Computed values

crystal  system  functional  remark  E − E(bulk P42/mnm rutile + free H2O) at 0 K [meV per cation]  energy of the parent bulk crystal relative to bulk rutile (P42/mnm) [meV per cation]
a free-standing (001) film of 6 cation layers cut from α-PbO2-type (Pbcn) GeO2  indexed on a 4.3 × 5.3 × 4.8 Å cell, 2×1 cell, with 2 H2O taken up on each face per 46 Å² cell  r²SCAN on r²SCAN+rVV10 geometries  not checked against measurements  214.8  108.8